DFT results

1. zircon-type LuO4V (I41/amd), +0.5% axial strain in the [110] direction: r²SCAN me* 1.18 m₀
2. Cd3Mg2S3Se2 (Imm2), +1% [001] uniaxial strain, lateral dimensions fixed: PBEsol me* 0.15 m₀
3. GaInS3 (Cmc21), under biaxial strain of +1.2% in the (010) plane: r2SCAN+D3(BJ) me* 0.23 m₀
4. Sn2H7N3O2 (P-1): rVV10 me* 1.03 m₀
5. Cl6Cs2IrNa (Fm-3m), constrained to the Cs2AgIrCl6 lattice: PBEsol me* 0.63 m₀
6. BaMg3O6Sr2 (C2), +3% [100]/[010] shear strain: EV93 me* 0.44 m₀
7. BaNbO6Sb (P312): MS2 me* 0.69 m₀
8. beta-Al2TiO5 (Cmcm), +2.4% biaxial strain in the (001) plane: PBEsol me* 2.87 m₀
9. KYbO2 (R-3m): r²SCAN me* 0.64 m₀
10. ordered Sn0.1Ge0.1Si0.8 (Imm2): SCAN+rVV10 me* 0.27 m₀
11. hexagonal HgO, biaxially strained by +1.5% in the (10-10) plane, cell otherwise fixed: rev-vdW-DF2 (remark: doubtful: the differences between the cells may be largely numerical noise or rounding) me* 1.85 m₀
12. C18H14O2Se2 (P-1), under biaxial strain of -0.75% in the (010) plane: HSE06+D3(BJ) (remark: doubtful) me* 1.10 m₀
13. InO3Si (P-31m), -1% axial strain in the [1-100] direction: r²SCAN me* 0.35 m₀
14. LiSc2BiO6 (R3): HISS me* 0.83 m₀
15. LiNbO6Sc2 (R3): PBEsol (remark: doubtful) me* 2.43 m₀
16. ordered In0.4Ga0.6P (Cm): PBEsol me* 0.08 m₀